When WMo3Te8 in Pmm2, #25 (+0.5% axial strain in the [100] direction) is calculated with rev-vdW-DF2, the longest distance from Te to its first shell of neighbours is 2.739 Å and the mean transverse strain is -0.105 %.
When W2Mo2S3Te5 in Pm, #6 (-3.6% equibiaxial strain in (001)) is calculated with rev-vdW-DF2, the longest distance from Te to its first shell of neighbours is 2.731 Å and the strain normal to the (001) plane is 1.854 %.
We ran r²SCAN on In2TeS in Fmmm, #69 (-0.5% equibiaxial strain in (001)) and found that its longest distance from Te to its first shell of neighbours is 2.811 Å and its strain normal to the (001) plane is 0.372 %.
When LiAuTe in Fddd, #70 (+1.5% axial strain in the [010] direction) is calculated with GGA-PBE, the longest distance from Te to its first shell of neighbours is 2.953 Å and the mean transverse strain is -0.636 %.
We ran PBE+D3(BJ) on Al4Se3Te3 in P2/m, #10 (+1.5% equibiaxial strain in (001)) and found that its longest distance from Te to its first shell of neighbours is 2.883 Å and its strain normal to the (001) plane is -1.691 %.
We ran GGA-PBEsol on Fe4STe3 in Pmm2, #25 (-1% equibiaxial strain in (100)) and found that its longest distance from Te to its first shell of neighbours is 2.555 Å and its strain normal to the (100) plane is 0.490 %.
We ran r²SCAN on β-Ag2Te (+0.8% equibiaxial strain in (010)) and found that its longest distance from Te to its first shell of neighbours is 3.180 Å and its strain normal to the (010) plane is -0.888 %.
We ran GGA-PBE on Ge2BiSbTe5 in Cm, #8 (+3% equibiaxial strain in (010)) and found that its longest distance from Te to its first shell of neighbours is 3.693 Å and its strain normal to the (010) plane is -0.267 %.